DFT results

Formula  Space group  System  Theory  Remark  Result
VCr  Imma  (110) surface, 7.0 Å film  DFT (PBEsol)  -  electronic DOS in a window of about ±0.2 eV centered on the Fermi energy 1.064 states/eV per atom
SrAg2Al2  I4/mmm  (100) surface, 6.5 Å film  r2SCAN meta-GGA  -  electronic DOS in a window of about ±0.2 eV centered on the Fermi energy 0.439 states/eV per atom
hexagonal ZrO  P-62m  -  DFT-LDA  -  electronic DOS in a window of about ±0.2 eV centered on the Fermi energy 0.058 states/eV per atom
ZnInGa  -  slab model of the (001) surface, ≈12-Å-thick layer with the outermost Ga substituted by Al, indices in the ordered crystal's lattice basis  OFR2  doubtful  electronic DOS in a window of about ±0.2 eV centered on the Fermi energy 0.357 states/eV per atom
Cr2B  -  slab model of the (010) surface, approx. thickness 7 Å, Mo instead of the outermost Cr  DFT-LDA  -  electronic DOS in a window of about ±0.2 eV centered on the Fermi energy 1.052 states/eV per atom; largest local spin magnetic moment μ_spin 0.000 μB
Ta2Ru3  I4/mmm, #139  (110) face, film thickness 8.9 Å  rMS-RPBEl  -  electronic DOS in a window of about ±0.2 eV centered on the Fermi energy 0.912 states/eV per atom
CoGe  Pnma, #62  (100) face, film thickness 13.4 Å  DFT (PBEsol)  -  electronic DOS in a window of about ±0.2 eV centered on the Fermi energy 0.857 states/eV per atom; spin polarization ratio near the Fermi energy -21.46 %; largest local spin magnetic moment μ_spin 0.851 μB
Au2Al  I4_1/amd, #141  (001) face, film thickness 5.7 Å  r2SCAN meta-GGA  -  electronic DOS in a window of about ±0.2 eV centered on the Fermi energy 0.400 states/eV per atom
Cu2Al5  -  slab model of the (101) surface, approx. thickness 8 Å, Pt instead of the outermost Cu  HSE06 hybrid DFT  -  electronic DOS in a window of about ±0.2 eV centered on the Fermi energy 0.313 states/eV per atom
BaTiPt  P4/nmm, #129  -  MS-PBEl  -  electronic DOS in a window of about ±0.2 eV centered on the Fermi energy 1.232 states/eV per atom
Ti2CrCo  Fm-3m, #225  (110) face, film thickness 6.3 Å  r2SCAN meta-GGA  doubtful  electronic DOS in a window of about ±0.2 eV centered on the Fermi energy 0.747 states/eV per atom; spin polarization ratio near the Fermi energy -6.05 %; largest local spin magnetic moment μ_spin 3.542 μB
RaWF6  R-3m, #166  (11-20) face, film thickness 11.4 Å  DFT (PBEsol)  -  electronic DOS in a window of about ±0.2 eV centered on the Fermi energy 2.036 states/eV per atom
Ni2AuIn4  R-3m, #166  -  r2SCAN meta-GGA  -  electronic DOS in a window of about ±0.2 eV centered on the Fermi energy 0.452 states/eV per atom
Ni3Cu2Al5  Cmmm, #65  (100) face, film thickness 8.1 Å  r2SCAN meta-GGA  -  electronic DOS in a window of about ±0.2 eV centered on the Fermi energy 0.457 states/eV per atom
La3NiIn3Ge2  P-62m, #189  -  DFT (PBEsol)  -  electronic DOS in a window of about ±0.2 eV centered on the Fermi energy 0.543 states/eV per atom
Zr2CoGa3  -  (10-10) film, about 9 Å thick (on the ordered crystal's own axes), with Si for the outermost Ga  HSE06 hybrid DFT  -  electronic DOS in a window of about ±0.2 eV centered on the Fermi energy 0.579 states/eV per atom
CoCu2  P2/m, #10  (001) face, film thickness 6.2 Å  DFT (PBEsol)  -  electronic DOS in a window of about ±0.2 eV centered on the Fermi energy 1.119 states/eV per atom; spin polarization ratio near the Fermi energy -69.27 %; largest local spin magnetic moment μ_spin 1.587 μB
Sr2Ag2Ga  C2/c, #15  (100) face, film thickness 10.0 Å  r2SCAN meta-GGA  -  electronic DOS in a window of about ±0.2 eV centered on the Fermi energy 0.595 states/eV per atom
Ti3Al  Pmmn, #59  -  HSE06 hybrid DFT  -  electronic DOS in a window of about ±0.2 eV centered on the Fermi energy 0.465 states/eV per atom
Ta4SnC2P  -  (11-20) film, about 8 Å thick (on the ordered crystal's own axes), with Si for the outermost Sn  optB88-vdW  -  electronic DOS in a window of about ±0.2 eV centered on the Fermi energy 0.600 states/eV per atom
Mg2ZnSi  -  slab model of the (010) surface, film thickness ~8 Å, plane indexed on the ordered lattice  DFT (PBEsol)  -  electronic DOS in a window of about ±0.2 eV centered on the Fermi energy 0.449 states/eV per atom
Hf2Nb2CN2  Imm2  -  DFT (PBEsol)  -  electronic DOS in a window of about ±0.2 eV centered on the Fermi energy 0.375 states/eV per atom
Sr3Au2Ge2  -  slab model of the (001) surface, ≈14-Å-thick layer with the outermost Sr substituted by Ca, indices in the ordered crystal's lattice basis  DFT (PBEsol)  -  electronic DOS in a window of about ±0.2 eV centered on the Fermi energy 0.842 states/eV per atom
NiV2Se6  C2/m, #12  2D form, thickness 1 layer  HSE06+D3(BJ)  -  electronic DOS in a window of about ±0.2 eV centered on the Fermi energy 0.180 states/eV per atom